Relaxed structures from a DFT study of interstitial H in amorphous In2O3 (in cells of 150 atoms)

They can include metastable forms and reference structures, such as a clean host or a free molecule. Learned potentials proposed many of the starting structures, and made any amorphous part.

A periodic cell (1 H, 60 In and 90 O atoms, charge -1), relaxed in r2SCAN:
151
Lattice="12.4862 0 0 0 12.4862 0 0 0 12.4862" pbc="T T T"
O 8.189 3.663 0.293
O 0.41 0.7 0.375
In 12.23 2.867 0.515
O 3.837 3.168 0.541
In 5.971 3.602 0.5
In 2.601 1.386 0.603
O 4.489 8.34 0.589
O 4.507 0.177 0.818
In 8.133 9.061 0.818
O 2.372 10.464 0.758
In 4.545 10.5 0.934
O 12.035 5.03 0.951
In 2.352 7.972 1.021
In 8.288 5.731 1.057
O 8.578 0.781 1.157
O 6.659 10.743 1.195
O 11.78 10.478 1.291
In 10.177 11.877 1.26
O 9.674 7.484 1.389
In 2.573 4.688 1.509
In 6.435 0.587 1.552
O 6.28 5.333 1.702
O 1.449 2.899 1.789
In 0.888 11.714 1.941
In 8.891 2.736 2.061
O 3.416 6.535 2.23
In 5.413 7.147 2.156
O 6.508 2.586 2.349
O 11.019 2.715 2.314
O 9.048 10.377 2.33
O 2.444 0.511 2.603
O 9.351 4.892 2.718
H 1.047 6.376 2.762
O 7.133 8.279 2.771
In 11.718 4.652 2.977
O 11.081 0.048 3.095
O 1.308 5.497 3.067
O 4.489 10.299 3.072
O 3.432 3.98 3.342
In 9.98 7.421 3.432
In 0.577 8.632 3.354
In 6.941 10.438 3.377
O 6.185 12.475 3.57
O 1.018 10.642 3.702
In 2.015 2.361 3.821
In 4.02 12.218 3.843
In 5.329 3.478 3.898
O 8.952 2.238 4.14
O 11.683 6.428 4.081
In 10.212 10.944 4.112
O 4.819 7.285 4.249
O 11.075 9.029 4.257
In 11.242 1.887 4.37
In 3.081 5.958 4.401
O 0.287 3.505 4.477
O 6.613 5.091 4.555
In 8.617 4.503 4.694
O 2.179 8.082 4.654
O 3.823 1.568 4.768
In 4.032 9.173 4.837
O 8.761 6.714 4.906
In 6.79 7.41 4.884
O 8.339 11.428 4.927
O 0.784 1.009 4.98
In 7.511 0.951 5.113
O 6.226 9.506 5.183
O 6.239 2.585 5.511
O 10.487 4.129 5.533
O 3.356 11.1 5.633
In 1.08 11.476 5.584
O 4.153 4.63 5.787
In 12.203 5.286 5.96
O 11.13 11.255 5.986
O 1.775 5.956 6.184
O 8.892 8.92 6.532
In 10.981 9.099 6.506
O 11.156 1.701 6.557
O 0.596 9.654 6.644
In 4.699 1.535 6.735
In 6.135 4.627 6.671
In 7.391 10.409 6.732
O 6.298 12.425 6.665
In 1.797 7.971 6.843
O 8.267 4.666 6.911
O 6.653 6.903 6.931
O 3.803 8.573 6.95
O 8.632 1.446 6.971
In 0.702 1.883 7.015
O 11.125 6.937 6.977
In 8.851 6.799 7.104
In 10.153 0.008 7.322
O 2.83 2.406 7.422
In 9.782 3.225 7.362
O 0.506 3.96 7.461
In 2.835 4.548 7.454
O 1.283 12.348 7.513
In 3.977 10.754 7.702
O 6.051 2.597 8.069
O 5.86 9.877 8.203
O 4.868 5.267 8.308
In 5.132 7.523 8.266
O 8.556 11.371 8.294
O 4.281 0.19 8.501
In 7.229 0.826 8.452
In 0.423 10.729 8.61
O 0.923 7.686 8.672
O 11.143 9.478 8.681
O 9.322 7.276 9.045
O 2.458 10.282 9.026
O 10.606 3.969 9.098
O 11.124 12.106 9.104
In 2.615 1.246 9.242
In 11.392 7.358 9.166
O 0.566 1.773 9.325
O 2.22 4.852 9.437
In 0.184 3.923 9.645
In 5.816 3.888 9.648
O 8.494 1.956 9.804
O 7.616 4.824 9.95
O 3.769 7.52 9.908
In 9.763 10.523 9.895
O 6.356 7.877 9.991
O 4.207 2.473 10.224
In 6.458 10.061 10.21
In 1.849 6.829 10.309
O 6.816 12.214 10.28
O 12.295 5.928 10.5
In 8.07 6.807 10.545
In 9.278 3.743 10.739
In 11.915 0.625 10.824
O 0.44 11.122 10.759
In 4.961 0.489 11.067
In 2.561 10.585 11.059
O 2.816 0.319 11.162
In 3.129 4.057 11.165
O 8.302 9.659 11.168
O 4.71 10.664 11.234
O 10.983 8.296 11.258
O 5.173 4.924 11.412
In 8.354 0.829 11.488
O 1.193 3.267 11.491
In 5.025 7.037 11.479
O 10.752 2.312 11.596
O 1.557 8.542 11.608
O 10.048 11.937 11.613
O 9.478 5.69 11.707
In 12.301 9.616 12.032
O 6.423 1.665 12.092
O 2.622 5.974 12.211
In 11.253 6.51 12.307
O 7.163 7.298 12.482

A periodic cell (1 H, 60 In and 90 O atoms, charge -1), relaxed in HSE06:
151
Lattice="12.4862 0 0 0 12.4862 0 0 0 12.4862" pbc="T T T"
O 8.192 3.656 0.311
O 0.464 0.711 0.363
In 12.255 2.865 0.514
O 3.84 3.18 0.54
In 5.978 3.615 0.498
In 2.624 1.392 0.61
O 4.489 8.31 0.594
O 2.394 10.486 0.73
O 4.517 0.167 0.816
In 8.12 9.054 0.824
In 4.548 10.485 0.94
O 12.027 5.018 0.959
In 2.357 7.899 0.996
In 8.308 5.728 1.052
O 8.559 0.775 1.167
O 11.802 10.521 1.25
O 6.648 10.732 1.213
In 10.164 11.87 1.27
O 9.639 7.472 1.413
In 2.582 4.67 1.537
In 6.42 0.605 1.575
O 6.3 5.362 1.662
O 1.463 2.892 1.79
In 0.947 11.693 1.89
In 8.898 2.73 2.066
O 3.427 6.504 2.242
In 5.404 7.136 2.17
O 6.476 2.6 2.349
O 11.02 2.701 2.304
O 9.051 10.362 2.314
O 2.462 0.508 2.598
O 9.347 4.869 2.719
H 1.037 6.359 2.795
O 7.091 8.293 2.766
In 11.712 4.632 2.973
O 11 0.048 3.118
O 1.315 5.485 3.084
O 4.473 10.306 3.082
In 0.61 8.662 3.338
O 3.431 3.954 3.368
In 10.005 7.418 3.434
In 6.919 10.443 3.376
O 6.172 12.482 3.576
O 1.003 10.668 3.683
In 2.008 2.344 3.823
In 5.329 3.475 3.907
In 4.014 12.213 3.861
O 8.934 2.257 4.146
O 11.672 6.393 4.074
In 10.184 10.925 4.116
O 11.089 9.028 4.248
O 4.814 7.288 4.256
In 11.245 1.863 4.355
In 3.076 5.96 4.408
O 0.263 3.481 4.457
O 6.613 5.082 4.551
In 8.621 4.523 4.689
O 2.181 8.095 4.658
O 3.797 1.54 4.798
In 4.036 9.169 4.846
O 8.749 6.739 4.888
In 6.782 7.423 4.88
O 8.312 11.424 4.908
O 0.782 1.004 4.975
In 7.51 0.961 5.126
O 6.226 9.51 5.186
O 6.215 2.582 5.52
O 10.478 4.165 5.555
O 3.347 11.077 5.637
In 1.067 11.471 5.572
O 4.144 4.664 5.798
In 12.2 5.292 5.956
O 11.088 11.245 5.989
O 1.762 5.966 6.186
O 11.159 1.706 6.535
In 10.974 9.11 6.515
O 8.892 8.933 6.557
O 0.581 9.654 6.646
In 4.694 1.536 6.745
In 6.133 4.641 6.657
In 7.388 10.426 6.731
O 6.325 12.443 6.676
In 1.789 7.98 6.838
O 8.259 4.68 6.901
O 6.654 6.916 6.919
O 8.648 1.462 6.982
In 0.701 1.874 7.015
O 11.131 6.96 6.968
O 3.796 8.563 6.964
In 8.851 6.813 7.088
In 10.166 0.027 7.327
In 9.788 3.241 7.344
O 2.824 2.423 7.426
O 0.505 3.955 7.45
In 2.825 4.553 7.448
O 1.224 12.333 7.48
In 3.962 10.751 7.704
O 6.044 2.588 8.087
O 5.852 9.902 8.201
O 4.89 5.27 8.295
In 5.136 7.517 8.264
O 8.562 11.391 8.288
O 4.233 0.198 8.448
In 7.244 0.846 8.456
In 0.419 10.739 8.613
O 0.935 7.689 8.671
O 11.138 9.493 8.707
O 9.345 7.212 9.037
O 2.451 10.3 9.031
O 10.607 3.911 9.1
O 11.12 12.125 9.113
In 11.404 7.375 9.159
In 2.643 1.294 9.259
O 0.595 1.765 9.325
O 2.233 4.859 9.431
In 0.189 3.915 9.631
In 5.799 3.9 9.643
O 8.493 1.929 9.846
O 3.799 7.484 9.926
In 9.756 10.571 9.891
O 7.608 4.787 9.987
O 6.388 7.879 9.963
O 4.212 2.492 10.243
In 6.459 10.07 10.2
In 1.863 6.834 10.301
O 6.786 12.228 10.269
O 12.303 5.918 10.459
In 8.083 6.765 10.523
In 9.286 3.71 10.743
In 11.926 0.632 10.828
O 0.438 11.12 10.758
In 4.968 0.491 11.1
In 2.568 10.606 11.055
O 2.845 0.332 11.156
In 3.121 4.078 11.177
O 8.299 9.718 11.167
O 4.718 10.648 11.243
O 11.024 8.257 11.283
O 5.157 4.941 11.414
In 8.32 0.8 11.508
O 1.196 3.282 11.475
In 5.088 7.056 11.473
O 10.8 2.324 11.591
O 1.576 8.543 11.609
O 10.042 11.962 11.627
O 9.486 5.662 11.704
In 12.318 9.604 12.023
O 6.415 1.665 12.115
O 2.551 5.958 12.24
In 11.276 6.457 12.267
O 7.198 7.304 12.439

A periodic cell (60 In and 90 O atoms), relaxed in r2SCAN:
150
Lattice="12.4862 0 0 0 12.4862 0 0 0 12.4862" pbc="T T T"
In 11.409 6.617 0.054
O 8.153 3.677 0.319
O 0.428 0.753 0.412
In 5.925 3.53 0.524
In 12.229 2.861 0.582
O 3.781 3.097 0.552
O 4.527 8.171 0.62
In 2.585 1.296 0.665
O 2.41 10.222 0.728
In 2.374 7.91 0.795
O 4.482 0.107 0.864
In 8.045 8.968 0.87
In 4.511 10.4 0.94
O 8.536 0.791 1.149
O 12.345 5.043 1.113
In 8.235 5.722 1.127
O 6.614 10.662 1.204
In 9.978 11.79 1.231
O 11.68 10.66 1.262
O 0.321 8.027 1.393
In 2.403 4.673 1.454
O 9.6 7.485 1.454
In 6.423 0.519 1.561
O 6.155 5.245 1.796
O 1.425 2.885 1.914
In 8.901 2.722 2.065
In 5.174 6.995 2.236
In 0.532 11.951 2.188
O 6.546 2.522 2.34
O 11.053 2.721 2.398
O 2.913 6.538 2.356
O 8.945 10.32 2.385
O 2.334 0.448 2.649
O 9.347 4.873 2.711
O 6.992 8.145 2.776
O 10.988 0.046 3.114
In 11.785 4.658 3.086
O 4.47 10.198 3.093
O 3.538 4.049 3.211
In 6.841 10.333 3.4
In 9.996 7.379 3.456
In 0.451 8.508 3.485
O 6.114 12.393 3.564
O 0.865 10.595 3.728
In 5.429 3.588 3.808
In 3.937 12.135 3.826
In 2.089 2.486 3.902
O 11.901 6.593 3.928
In 10.126 10.911 4.13
O 8.889 2.195 4.169
O 1.103 4.415 4.335
O 4.735 7.105 4.287
O 10.975 9.024 4.316
In 11.038 1.848 4.464
In 2.922 5.804 4.494
O 6.756 5.023 4.613
In 8.8 4.415 4.742
O 2.103 8.04 4.672
O 3.697 1.455 4.803
In 6.796 7.27 4.849
In 3.999 9.063 4.834
O 8.84 6.623 4.941
O 0.592 1.322 4.957
O 10.911 4.052 4.996
O 8.261 11.363 4.954
In 7.403 0.865 5.105
O 6.208 9.359 5.206
O 6.157 2.516 5.439
O 3.273 11.021 5.607
In 0.999 11.487 5.58
O 4.173 4.489 5.78
In 12.352 5.342 6.024
O 11.107 11.295 5.964
O 1.916 6.033 6.415
In 10.981 9.07 6.546
O 8.905 8.853 6.557
O 6.168 12.309 6.635
In 4.631 1.546 6.703
O 10.992 1.79 6.727
In 6.194 4.507 6.66
O 0.562 9.667 6.67
In 7.393 10.306 6.74
O 8.477 4.511 6.874
O 6.732 6.77 6.918
In 1.838 8.056 6.927
O 3.862 8.554 6.948
O 8.507 1.277 6.969
O 11.165 6.887 6.953
In 0.581 1.913 7.124
In 8.921 6.739 7.127
O 1.156 12.383 7.442
In 10.105 12.419 7.371
O 2.784 2.379 7.459
O 0.495 3.976 7.506
In 2.933 4.508 7.511
In 4.038 10.756 7.645
In 9.51 2.969 7.849
O 6.093 2.574 8.022
In 5.218 7.467 8.242
O 5.878 9.825 8.223
O 4.957 5.188 8.307
O 8.535 11.268 8.344
In 7.09 0.669 8.423
O 4.292 0.185 8.491
O 0.91 7.668 8.693
O 11.136 9.466 8.689
In 0.401 10.744 8.651
O 2.463 10.344 8.947
O 9.399 7.208 9.065
O 11.12 12.093 9.143
In 2.632 1.225 9.271
O 10.641 3.964 9.253
In 11.436 7.386 9.319
O 0.58 1.762 9.415
O 2.259 4.78 9.472
O 8.494 2.016 9.683
In 5.926 3.825 9.661
In 0.213 3.945 9.725
O 3.852 7.428 9.864
O 7.722 4.813 9.976
O 6.439 7.81 9.976
In 9.796 10.446 9.986
O 4.266 2.414 10.215
In 6.486 10 10.227
In 1.913 6.774 10.256
O 6.814 12.19 10.294
O 12.363 5.944 10.637
In 8.189 6.808 10.612
O 0.432 11.077 10.817
In 11.922 0.568 10.895
In 9.353 3.812 10.917
In 2.571 10.517 11.013
In 4.951 0.426 11.105
O 2.82 0.267 11.18
In 3.186 3.975 11.173
O 8.296 9.568 11.227
O 4.729 10.6 11.239
O 11.032 8.354 11.319
In 8.358 0.892 11.422
O 5.237 4.822 11.41
In 5.103 6.939 11.448
O 1.641 8.534 11.398
O 1.198 3.306 11.582
O 9.952 11.954 11.582
O 10.69 2.26 11.716
O 9.618 5.724 11.867
O 6.424 1.623 12.088
O 2.757 5.937 12.187
In 12.443 9.547 12.238
O 7.154 7.181 12.477
